When oxygen vacancy in amorphous indium–gallium–zinc oxide (In:Ga:Zn atomic ratio 2:1:3) (162-atom sample no. 6) is calculated with HISS (remark: a learned potential made the glass; not checked against measurements; the highest saddle's energy is only estimated), the long-range migration barrier from the lowest-energy site, charge state +2 is 1.54 eV.

We ran r2SCAN on a Si dangling bond (backed by two N and one O) with added H near the interface of Si4O5N2 on Si(001) (1.9 Å into the amorphous Si4O5N2 from interface 1) (remark: one site in one model; a lower structure may be missing; not checked against measurements) and found that its binding energy Eb referenced to an isolated H atom, positive for a bound state, with the defect charge unchanged at 0 is 4.10 eV, its binding energy Eb with respect to a free H atom (EF at the Si VBM, Eb > 0 if bound) is 3.41 eV, its Eb vs. free H atom (EF at Si midgap, positive if bound) is 3.79 eV and its BE relative to gas-phase atomic H (EC − EF = 0 in Si, positive = favorable binding) is 4.10 eV.

When the dissociation of adsorbed HfNF into adsorbed HfF and N on Hf/N-terminated HfN(100) is calculated with optB88-vdW//rev-vdW-DF2 (remark: this method puts whole depositions too far uphill; the program warned about an electronic state), the reaction energy for separately adsorbed reactants and products is 2.86 eV.

We ran ωB97M-V//r2SCAN+rVV10 on the reaction N-H* + HfCl4 → N-HfCl3* + HCl at a full inhibitor layer of benzotriazole (bound by benzotriazole + NH2* → C6H4N3* + NH3; 3.4 per nm²), less one molecule per cell, on amorphous Si3N4 with 4.3 NH2 and 4.3 NH per 100 Å² of surface (1.16 nm² cell) (remark: not checked against measurements; its edge-sharing tetrahedra may be unusually reactive; one patch of a glass that a learned potential made; the slab has a lower form) and found that its reaction energy from the separated reactants to the separated products is 0.08 eV.

We ran ωB97M-V//ωB97X-D3(BJ) on the gas-phase dissociation Sn(OtBu)3⁺ → Sn(OtBu)2⁺ + OtBu (remark: not checked against measurements) and found that its dissociation energy at 0 K is 3.04 eV.

When a pair made of Cl replacing C and Si on the C site (ClC–SiC) in 4H-carborundum (P63mc) (4H polytype, charge +3, C1 symmetry, local vibrational mode: the highest of 2, in a phonon gap) is calculated with HSE06 at r2SCAN's lattice (remark: its lab check passed, but had no case like this), the harmonic frequency ω is 698 cm^-1.

We ran r2SCAN+rVV10 on 6-layer MoSe2 with AbA BcB AbA BcB AbA BcB stacking (sites lettered from the bottom, anions in capitals) (remark: not checked against measurements) and found that its per-interface interlayer cohesive energy is 21.77 meV/Å^2.

We ran RPBE//rev-vdW-DF2 on CH3CH(CH3)CH2CH(CH3)CH3 adsorbed on Ru(0001) (remark: the same calculation in rev-vdW-DF2 missed its lab check) and found that its adsorption energy ΔE_ads (exothermic negative) is 0.56 eV and its formation energy with CH4(g) and H2(g) as reference states is 5.37 eV.

We ran ωB97M-V/SMD//B3LYP-D4 on TS3 for Si–N cleavage in Si(OH)2F-NHSiH3 (Si3N4 cluster model) by H3PO4 in water (3 further explicit waters, etchant at 1 mol/L, associative path; at this point: Si-N breaks) and found that its WBI(Si–N_leaving) is 0.20, its IAO net charge q(Si) of the central atom is 1.95 e and its IAO charge on the leaving N is -0.98 e.

When Y on Zn's site in wurtzite ZnO (P63mc) (charge +1, no free-carrier scattering, 1e20 defects/cm³) is calculated with PBEsol (partly with r2SCAN force constants) + T-matrix and Boltzmann transport (remark: the same calculation in r2SCAN missed its lab check on dopants that give free carriers; the defect's scattering is probably a little low; the longest shear waves are probably too slow), the defect contribution to the mean phonon scattering rate at 0.5 THz is 0.33 ns⁻¹ and the defect contribution to the mean phonon scattering rate at 1 THz is 5.5 ns⁻¹.

We ran B2GP-PLYP-D3(BJ)//ωB97X-D3(BJ) on the gas-phase ion-pair dissociation e⁻ + CH2Cl → CH2⁺ + Cl⁻ + e⁻ (remark: not checked against measurements) and found that its thermochemical onset at 0 K is 10.73 eV.

When gaseous Ga(C11H24N3)3 (C11H24N3 has SMILES CCN(CC)C(=NC(C)C)[N-]C(C)C) (from the crystal with space group C2/c, 2 formula units per primitive cell, hypothetical packing copied from the In analogue) is calculated with rev-vdW-DF2, the total dipole moment μ_tot is 0.04 D and the ⟨Ga–N⟩ is 2.114 Å.

When Y-doped m-HfO2 (P21/c), 6.25 cat% Y, with 1.56% compensating O vacancies (clamped to the polar phase's (111) plane at +3% biaxial strain, in its own lowest orientation, one quasi-random Hf30Y2O63 cell) is calculated with r2SCAN+rVV10 (remark: not checked against measurements), the orientationally averaged static dielectric constant, clamped cell is 18.4, the clamped out-of-plane static dielectric constant, long axis tilted ~55° and 2-fold axis ~55° from the film normal, the normal lying within the obtuse angle is 18.4, the direction-averaged optical permittivity is 4.62, the lowest principal static dielectric constant at constant strain is 15.4, the ε2^S (static, ε1^S ≤ ε2^S ≤ ε3^S, principal values) is 18.9 and the largest eigenvalue of the static dielectric tensor at fixed strain is 21.0.

We ran PBE0-D3(BJ) on the gas-phase reaction MoMe6 + H2O → MoMe5(OH) + CH4 (remark: not checked against measurements) and found that its heat of reaction at 298 K (ΔH, negative if exothermic) is -124.6 kJ/mol and its entropy of reaction, ΔS_rxn (T = 298 K, P = 1 bar) is -5 J/(mol K).

When the gas-phase reaction PCl2(NEt2) → PCl2 + NEt2 is calculated with ωB97M(2)//PBE0-D3(BJ) (remark: not checked against measurements), the BDE at 298 K is 310.1 kJ/mol.

We ran PBE0-D3(BJ)//ωB97X-D3(BJ) on F⁺ fragment ion production via e⁻ + SnH3F → SnH3 + F⁺ + 2e⁻ in the gas phase (remark: not checked against measurements) and found that its thermochemical onset at 0 K is 22.30 eV.